YPtPdIn (space group F-43m), (110) surface, 11.8 Å thick
functional: LDA
density of states within about 0.2 eV of the Fermi energy: 0.550 states/eV per atom